DFT results

According to DFT-r2SCAN, Li2ZrS3 (space group P-1) has a total magnetic moment per atom of 0.00 μB/atom.
At the DFT-r2SCAN level, RuTcV2 (space group Fm-3m, #225) shows a total magnetic moment per atom of 0.16 μB/atom.
At the DFT-r2SCAN level, BiInPd4Dy2 (space group P4/mmm, #123) (remark: 4f moments left out) shows a total magnetic moment per atom of 0.00 μB/atom.
According to r2SCAN+D4, LuHgSI (space group Pmmn) has a total magnetic moment per atom of 0.00 μB/atom.
At the DFT-r2SCAN level, TiPbS2 (space group R-3m, #166) (remark: the magnetic order is undecided) shows a total magnetic moment per atom of 0.13 μB/atom.
At the DFT-r2SCAN level, ZrPdSe2 (space group P3m1, #156) shows a total magnetic moment per atom of 0.00 μB/atom.
At the DFT-r2SCAN level, ordered In0.5Ga0.5Se (space group R3m, #160) shows a total magnetic moment per atom of 0.00 μB/atom.
According to HSE06+D3, rock salt silver bromide (space group Fm-3m, #225) has a total magnetic moment per atom of 0.00 μB/atom.